Simulation summary

Calculations on LiCdBO3 (P-1) with AFQMC on cohesion (with the RPA's size correction) yield an AFQMC cohesive energy of 5.01 eV atom⁻¹ and a correlation share of E_coh of 31 %. Calculations on MoPt2Al7 (I4/mmm) with r²SCAN yield a ΔHf of -0.65 eV atom⁻¹. With r2SCAN+U, we obtain for MnSbO2F4 (P1) a bulk elastic modulus of 45 GPa. With GGA-PBE, we obtain for Heusler Ru2ZrSn a ΔHf of -0.57 eV atom⁻¹.